First-principles data

r²SCAN gives I3In2Na (space group Immm, #71) (remark: without LO-TO splitting) a highest zone-center phonon of 129 cm⁻¹.